## TiGeF₆ (P1, No. 1)
DFT-r2SCAN results
shear modulus μ: 10 GPa
modulus of elasticity: 24 GPa

## Hf3N4 (Imma)
DFT-PBEsol results
shear modulus μ: 91 GPa
modulus of elasticity: 240 GPa

## GeSiTe (Cmcm)
r2SCAN+D4 results
shear modulus μ: 21 GPa
modulus of elasticity: 53 GPa

## Sr₄MgSiTe₂Se (P6₃/mmc, No. 194)
r2SCAN+rVV10 results
shear modulus μ: 28 GPa
modulus of elasticity: 68 GPa